Calculated properties

When a neutral v_Sn center in O2ScSn in R-3m (relative to the pure elements, supercell of 28 atoms) is calculated with r2SCAN meta-GGA, the ΔEf is 0.69 eV.
We ran HSE06 hybrid DFT on a neutral v_Al center (next to 8 Ru) in Al8CoRu7 in Cmmm (relative to the pure elements, supercell of 32 atoms) (remark: doubtful: it includes the strain energy of another functional's geometry) and found that its ΔEf is 5.54 eV.